Calculated properties

## gas-phase reaction [ZnCl(NH2)]2 → 2 ZnCl(NH2)
a collision-limit estimate on CCSD(T)//PBE0-D3(BJ) results
remark: not checked against measurements
log10(k∞,max/s⁻¹) at 200 °C: -0.1
log10(k∞,max/s⁻¹) at 300 °C: 3.3
log10(k∞,max/s⁻¹) at 400 °C: 5.7

## amorphous indium zinc oxide with an atomic In:Zn ratio of 1:5, O atom (neighbours Zn at 1.97 Å (which has 4 O), Zn at 2.03 Å (5 O), In at 2.21 Å (6 O), In at 2.22 Å (6 O); 3.74 Å from the defect) at an O vacancy (charge +2; the missing O was bonded to 3 In; nearest metals In at 2.1 Å, In at 2.3 Å, In at 2.9 Å, Zn at 2.9 Å and Zn at 3.1 Å)
DFT-r2SCAN results
remark: not checked against measurements; a learned potential made the glass; includes a lasting rearrangement of the glass; without the cell's charged background, about 0.2 eV higher per unit of positive charge; with the core hole its sign may differ
O 1s binding energy shift without final-state effects, relative to the O average in the defect-free film: -0.55 eV
initial-state ΔBE(O 1s) vs. the same atom without the defect: -0.57 eV